Simulation summary

Formula & System & Functional & Remark & Sn 3d E_B(defective) − E_B(pristine) in the initial-state picture for an atom 2.0 Å from the defect centre [eV] & Sn 3d E_B(defective) − E_B(pristine) in the initial-state picture for an atom 2.2 Å from the defect centre [eV] & Sn 3d E_B(defective) − E_B(pristine) in the initial-state picture for an atom 2.7 Å from the defect centre [eV] & Sn 3d E_B(defective) − E_B(pristine) in the initial-state picture for an atom 3.1 Å from the defect centre [eV] & Sn 3d E_B(defective) − E_B(pristine) in the initial-state picture for an atom 3.4 Å from the defect centre [eV] \\
\hline
rutile SnO2 & O(i) defect, charge 0 & r²SCAN & such values missed their lab check, which had only other elements & 0.04 & 0.19 & 0.05 & 0.06 & 0.03 \\